First-principles data

CaY2Te3 in Immm, (010) surface, 9.2 Å film by r²SCAN => work function Φ 2.66 eV
Ta8Sn (100) in I4/mmm, 14.7 Å thick film by r²SCAN => work function Φ 4.06 eV
NbW3S7Se in Cm, sheet, 2 layers by vdW-DF-C09 (remark: doubtful) => work function Φ 5.85 eV
NbNi3, (001) film, about 14 Å thick by HSE => work function Φ 4.25 eV
SrMnSb2 (101) in P4/nmm, 4.1 Å thick film by DFT-LDA (remark: not the ground state) => work function Φ 4.01 eV
Ti5In2Sn in I4/mmm, (100) surface, 4.1 Å film by HISS => work function Φ 4.31 eV
Sc3Cu (010) in Pnma, 8.7 Å thick film by r²SCAN+D3(BJ)-ATM => work function Φ 3.24 eV
IrInO4 (110) in I41md, 7.0 Å thick film by optB88-vdW => work function Φ 6.23 eV
LaPt2B2C (lanthanum platinum borocarbide) in I4/mmm, (100) facet, 5.8 Å thick film by HSE => work function Φ 4.09 eV
Hf2Mn3Fe (10-10) in P63/mmc, 12.5 Å thick film by GGA-PBEsol => work function Φ 3.89 eV
Bi2S2Se, arsenic atom occupying a selenium lattice site in a sheet, site fraction 1/7 by r²SCAN => work function Φ 6.37 eV
Fe4CoPdNi2 (100) in I4mm, 9.0 Å thick film by GGA-PBEsol => work function Φ 4.74 eV
HfIrGe (10-10) in P63mc, 11.0 Å thick film by r²SCAN+SOC (remark: doubtful: the cells may differ in a second way, such as a distortion that only some of them made, so their differences needn't come from the stated change) => work function Φ 4.78 eV
ScAuZnAl, (110) film, about 9 Å thick, with Li for the outermost Zn by rMS-RPBEl => work function Φ 3.07 eV
ZrVGe (001) in I4/mmm, 14.4 Å thick film by PBEsol+SOC => work function Φ 3.17 eV
Pd3In2Sb, film with its surfaces parallel to the (110) planes, ca. 12 Å thick, in the ordered crystal's own setting by MS-PBEl => work function Φ 4.32 eV
Sc2RhZn (110) in Fm-3m, 9.2 Å thick film by r²SCAN => work function Φ 3.62 eV
Ca5Pd4Ag (110) in P4/mmm, 9.9 Å thick film by HSE12s => work function Φ 2.94 eV
NaZr2AsTe2 in R-3m, (11-20) surface, 7.9 Å film by GGA-PBEsol => work function Φ 4.12 eV
HfCoSi2 (100) in Cmcm, 9.3 Å thick film by r²SCAN => work function Φ 4.56 eV
Hf3TiAs4 (11-20) in P3m1, 9.3 Å thick film by SOGGA => work function Φ 4.01 eV
Sc3Pt2In in P4/mmm, (101) surface, 6.3 Å film by GGA-PBEsol => work function Φ 3.94 eV
La2AgCu (010) in Pmn21, 15.0 Å thick film by HSE12 => work function Φ 2.43 eV
Hf3CuC (110) in Cmcm, 6.3 Å thick film by GGA-PBEsol => work function Φ 3.23 eV